Computed values

| compound | space group | functional | result |
|---|---|---|---|
| orthorhombic DyNiGe₂ | Cmcm, No. 63 | r2SCAN | electrons per atom (filled shells, Dy 5d) 2.2; band centre from the Fermi level (filled shells, Dy 5d) -2.95 eV; electrons per atom (filled shells, Ni 3d) 8.9; band centre from the Fermi level (filled shells, Ni 3d) -2.45 eV; electrons per atom (filled shells, Ge 4s) 1.4; band centre from the Fermi level (filled shells, Ge 4s) -9.32 eV |
| tetragonal In₄Ga₅ | I4/mmm, No. 139 | r2SCAN | electrons per atom (filled shells, Ga 4p) 1.8; band centre from the Fermi level (filled shells, Ga 4p) -3.87 eV |
| Pd4CuAg4 | I4/mmm | r2SCAN | electrons per atom (filled shells, Pd 4d) 9.5; band centre from the Fermi level (filled shells, Pd 4d) -2.05 eV; electrons per atom (filled shells, Cu 3d) 9.8; band centre from the Fermi level (filled shells, Cu 3d) -2.06 eV; electrons per atom (filled shells, Ag 4d) 9.8; band centre from the Fermi level (filled shells, Ag 4d) -4.44 eV |
| trigonal LiAgNpBr₆ | P3̄1c, No. 163 | r2SCAN+U | electrons per atom (filled shells, Ag 4d) 9.9; band centre from the valence band top (filled shells, Ag 4d) -1.80 eV; electrons per atom (filled shells, Np 6d) 2.2; electrons per atom (filled shells, Np 5f) 3.8; band centre from the valence band top (filled shells, Np 5f) -1.33 eV; electrons per atom (filled shells, Br 4p) 5.4 |
| tetragonal Ba₂Ag₂CoO₂Se₂ | I4/mmm, No. 139 | r2SCAN | electrons per atom (filled shells, Ag 4d) 9.9; band centre from the valence band top (filled shells, Ag 4d) -3.70 eV; electrons per atom (filled shells, Ba 5p) 5.9; band centre from the valence band top (filled shells, Ba 5p) -11.82 eV; electrons per atom (filled shells, Co 3d) 7.3; band centre from the valence band top (filled shells, Co 3d) -2.26 eV |
| trigonal AgTeF₆ | P3̄1c, No. 163 | r2SCAN | electrons per atom (filled shells, Ag 4d) 9.7; band centre from the Fermi level (filled shells, Ag 4d) -1.85 eV; electrons per atom (filled shells, Te 5s) 1.4; band centre from the Fermi level (filled shells, Te 5s) -9.24 eV; electrons per atom (filled shells, Te 5p) 1.2; band centre from the Fermi level (filled shells, Te 5p) -7.73 eV |
| orthorhombic Ba₄Tb₂Cd₃S₁₀ | Cmc2₁, No. 36 | r2SCAN+rVV10 | electrons per atom (filled shells, Ba 5p) 6.0; band centre from the valence band top (filled shells, Ba 5p) -11.88 eV; electrons per atom (filled shells, Tb 5d) 1.8; electrons per atom (filled shells, Cd 4d) 10; band centre from the valence band top (filled shells, Cd 4d) -7.77 eV; electrons per atom (filled shells, S 3p) 5.2 |
| tetragonal Ho₂RhIn₈ | P4/mmm, No. 123 | r2SCAN | electrons per atom (filled shells, In 5p) 2.0; band centre from the Fermi level (filled shells, In 5p) -3.37 eV |
| rhombohedral Co₃Ga₂Al₂ | R3̄m, No. 166 | r2SCAN | electrons per atom (filled shells, Al 3p) 2.2; band centre from the Fermi level (filled shells, Al 3p) -4.30 eV |
| trigonal NiU₂O₆ | P321, No. 150 | r2SCAN+U | electrons per atom (filled shells, O 2p) 4.7; band centre from the valence band top (filled shells, O 2p) -3.06 eV |
| Ti2Au2In | P4/mbm | r2SCAN | electrons per atom (filled shells, In 5p) 2.6; band centre from the Fermi level (filled shells, In 5p) -3.41 eV |
| hexagonal TlAs₄O₆I | P6/mmm, No. 191 | r2SCAN+rVV10 | electrons per atom (filled shells, Tl 6s) 2.0; band centre from the valence band top (filled shells, Tl 6s) -3.29 eV; electrons per atom (filled shells, Tl 6p) 0.5; band centre from the valence band top (filled shells, Tl 6p) -3.37 eV; electrons per atom (filled shells, As 4s) 1.4; band centre from the valence band top (filled shells, As 4s) -7.99 eV |